First-principles data

1. trigonal InGa2PAs2 (P3m1), [1-100] axis strained uniaxially by -3.6%: CHGNet 0.3.0 (machine-learned potential) E_strained − E_unstrained 3.558 meV atom⁻¹, σ (uniaxial, tension positive) -1.213 GPa
2. cubic Lu4NiCd (F-43m): SevenNet-0 (machine-learned potential) V/N 24.1 Å³/atom